With rev-vdW-DF2, we obtain for CH3NCH2 adsorbate on D0₂₃-type ZrAl3(110), Al termination a ZPE change on adsorption of 0.04 eV, an adsorbate net charge from Bader charge analysis of -1.50 e, an adsorbate-induced work function change, one adsorbate per 1.47 nm² of -0.10 eV and a harmonic ν_max of the adsorbate of 2957 cm^-1.